First-principles data

r2SCAN-L predicts that In2Ni (Fm-3m, cubic) (cell parameters taken from AuIn2) has a DOS within ~0.2 eV of E_F of 0.590 states/eV per atom, a mean carrier speed at the Fermi energy of 7.716 10⁵ m/s and a maximum atom-resolved spin moment of 0.003 μ_B. rev-vdW-DF2 predicts that ZrCu2Ga (Fm-3m) has a DOS within ~0.2 eV of E_F of 0.303 states/eV per atom and a mean carrier speed at the Fermi energy of 7.347 10⁵ m/s. r2SCAN+D3(BJ) predicts that MoTiSSe3 (P3m1, trigonal) (+0.8% (0001) biaxial strain) has a DOS within ~0.2 eV of E_F of 0.333 states/eV per atom, an E(ε) − E(0) of 1.718 meV atom⁻¹ and a mean in-plane stress σ_∥ (positive = tensile) of 1.628 GPa. HISS gives iron monosilicide (FeSi) (Pm-3m, cubic) (ε_biax = +3% in the (001) plane, all other strains zero) (remark: doubtful) a DOS within ~0.2 eV of E_F of 0.051 states/eV per atom. GGA-PBEsol predicts that HfZrLi2 (P4mm) (on the lattice of HfZrAg2) has a DOS within ~0.2 eV of E_F of 0.754 states/eV per atom and a mean carrier speed at the Fermi energy of 3.577 10⁵ m/s. GGA-PBEsol gives L12 Cu3Pt (ε_biax = +2.4% in the (001) plane, all other strains zero) a DOS within ~0.2 eV of E_F of 0.489 states/eV per atom, a mean carrier speed at the Fermi energy of 5.527 10⁵ m/s, an E(ε) − E(0) of 16.46 meV atom⁻¹ and a mean in-plane stress σ_∥ (positive = tensile) of 8.761 GPa. SCAN+rVV10 gives Sn4GeSi3 (R3m, rhombohedral) (+6.75% shear deformation between [1-100] and [0001]) a DOS within ~0.2 eV of E_F of 0.194 states/eV per atom. GGA-PBEsol predicts that CaCu4P2 (R-3m) has a DOS within ~0.2 eV of E_F of 0.213 states/eV per atom. GGA-PBEsol predicts that GaInFeMn (Pmmm, orthorhombic) (-1% (010) biaxial strain) has a DOS within ~0.2 eV of E_F of 0.723 states/eV per atom, a mean carrier speed at the Fermi energy of 3.409 10⁵ m/s, a spin polarization around the Fermi energy of -49.59 %, a maximum atom-resolved spin moment of 2.790 μ_B, an E(ε) − E(0) of 1.936 meV atom⁻¹ and a mean in-plane stress σ_∥ (positive = tensile) of -2.404 GPa. HSE gives Ga2Pd4YCa (P-6m2, hexagonal) a DOS within ~0.2 eV of E_F of 0.431 states/eV per atom. BEEF-vdW gives Ta3ZrSi2 (Fmm2, orthorhombic) a DOS within ~0.2 eV of E_F of 0.598 states/eV per atom. HSE predicts that YTiAg4 (Cmmm) has a DOS within ~0.2 eV of E_F of 0.310 states/eV per atom, a spin polarization around the Fermi energy of -5.42 % and a maximum atom-resolved spin moment of 1.108 μ_B.